Simulation summary

NiMo2O7 [R-3] by r2SCAN+U => rise of pressure for each kelvin at fixed volume and 300 K by r2SCAN+U 0.52 MPa/K